Calculated properties

Q: What does transition-state theory on rev-vdW-DF2//r2SCAN+rVV10 (no better than guessing on published processes) give for the initial uptake of tetrakis(dimethylamido)hafnium after the inhibitor trimethoxy(phenyl)silane (100 Pa; a layer with a one-molecule gap in each cell wherever it stays) on clean tungsten (110) versus OH-terminated amorphous HfO2 (6.7 OH/nm²) (at 10 Pa precursor) (remark: this method missed its lab check on sticking probabilities; first steps on ideal surfaces, not a film's selectivity; one patch of a glass that a learned potential made; the limits are for a further step that takes 1 s or no time; this approach missed its lab check on selectivity; uptake on HfO2 is rough; uptake on W(110) may be too high)?
A: The lower bound on the base-10 logarithm of the uptake rate on W(110) relative to HfO2 at 150 °C is 9.9 and the maximum log10 ratio of uptake rates, W(110) over HfO2, at 150 °C (upper bound) is 11.4.